- nickel vanadium telluride NiVTe2 (Pmna, #53): r2SCAN+rVV10 volume 22 Å³/atom